Simulation summary

Compound & Space group & System & Functional & Remark & Result & experimental value \\
\hline
luzonite-type In₀.₇₅Ga₀.₂₅As & P4̄3m, No. 215 & neutral missing indium atom, 32-site supercell & HSE03 & doubtful & net spin moment of the cell 3 μB & - \\
HfSeTe & P3m1, No. 156 & - & PBE+D3(BJ) & - & volume 26 Å³/atom & - \\
InGaPSb(112̄0) surface & R3m, No. 160 & thickness t = 8.5 Å & DFT-LDA & - & electron affinity 4.2 eV & - \\
AlWCN & P3m1 & (11-20) surface, 7.8 Å film & DFT (PBE) & - & calculated band gap 0.0 eV & - \\
intermetallic Pt₃Al & P4/mbm, No. 127 & palladium dopant on a platinum site (site 1 of 3), on 1 of 24 sublattice sites & DFT (PBEsol) & - & lattice constant a 5.439 Å; lattice constant c 7.861 Å; mean distance from the doped site to its 12 nearest neighbours 2.722 Å; change in volume per atom -0.105 % & - \\
Mg₂GeSnN₄ & Pc, No. 7 & - & optB88-vdW & - & hole mass (harmonic mean over directions) 0.489 m_e & - \\
Sr2HfTiO6 & P4/mmm & - & WC & doubtful: it includes the strain energy of another functional's geometry & formation energy -3.5 eV/atom & - \\
ordered CdS₀.₈Se₀.₂(112̄0) surface & R3m, No. 160 & thickness t = 4.2 Å & r2SCAN meta-GGA & - & mean distance to the nearest neighbour 2.473 Å; distance between the film's outermost nuclei 2.788 Å; shortest distance between two atoms 2.459 Å & - \\
yttrium silver fluoride (YAgF₄) & R3̄m, No. 166 & - & SevenNet-l3i5 (machine-learned potential) & - & volume 16 Å³/atom & - \\
cobalt nickel silicide (CoNi₂Si₆) & I4/mmm, No. 139 & (100)-oriented surface, thickness t = 5.7 Å & r2SCAN meta-GGA & - & work function 5.1 eV & - \\
In₂CTe(112̄0) surface & R3m, No. 160 & thickness t = 3.9 Å & DFT (PBE) & - & calculated band gap 1.1 eV & - \\
ordered ZnS₀.₅Se₀.₅ & P6₃mc, No. 186 & phosphorus dopant on a sulfur site, on 1 of 8 sublattice sites & DFT (PBE) & - & calculated widest gap near the Fermi level 1.322 eV; calculated gap between filled and empty levels 0.000 eV & - \\
nickel(111) surface & - & thickness t = 10.2 Å & DFT (PBE) & - & density of states within about 0.2 eV of the Fermi level 1.790 states/eV per atom; spin polarisation near the Fermi level -80.83 %; largest spin moment on one atom 0.674 μB & - \\
zircon-type BTaO₄ & - & - & DFT (PBEsol) & - & hole mass (harmonic mean over directions) 1.813 m_e & - \\
Sn₃S₂Se₃Te & - & arsenic dopant on a selenium site (site 2 of 3) in a sheet, on 1 of 9 sublattice sites & DFT (PBE) & - & lattice constant a 3.815 Å; height between the outermost atoms 3.594 Å; mean distance from the doped site to its 3 nearest neighbours 2.700 Å; change in area per atom -0.814 % & - \\
CdZn3O4 & P3m1 & (11-20) surface, 8.4 Å film & PBE0+D3(BJ)-ATM & - & electron affinity 4.0 eV & - \\
indium(III) fluoride & R3̄c, No. 167 & - & DFT-LDA & - & calculated widest gap near the Fermi level 3.877 eV; calculated gap between filled and empty levels 3.877 eV & band gap 8.2 eV \\
potassium tin chloride (KSn₂Cl₅) & I4/mcm, No. 140 & indium dopant on a tin site, doped with 12.5% indium & r2SCAN meta-GGA & - & net spin moment of the cell 1 μB; largest spin moment on one atom 0.264 μB & - \\
manganese palladium germanide (MnPdGe) & - & thin (101̄0)-oriented layer, film thickness ~10 Å & r2SCAN meta-GGA & - & calculated band gap 0.0 eV & - \\
Pb₄SnSeTe₄(100) surface & Imm2, No. 44 & thickness t = 9.1 Å & HSE06 hybrid DFT & - & electron affinity 3.7 eV & - \\
Al5P3Sb2 & I-4m2 & - & DFT (PBEsol) & - & bulk modulus 71 GPa & - \\
ordered Sn₀.₂₅Si₀.₇₅O₂ & C2/m, No. 12 & neutral missing oxygen atom (next to 2 Si and 1 Sn), 48 atoms per supercell, pure elements as reference & rVV10 & doubtful: it includes the strain energy of another functional's geometry & formation energy 4.5 eV & - \\
FeSi-type rhodium monogermanide & - & antimony dopant on a germanium site, on 1 of 16 sublattice sites & optB88-vdW & doubtful: it includes the strain energy of another functional's geometry & substitution energy 0.8 eV & - \\
intermetallic LuAl₃ & P6₃/mmc, No. 194 & - & r2SCAN meta-GGA & - & density of states within about 0.4 eV of the Fermi level 0.332 states/eV per atom & - \\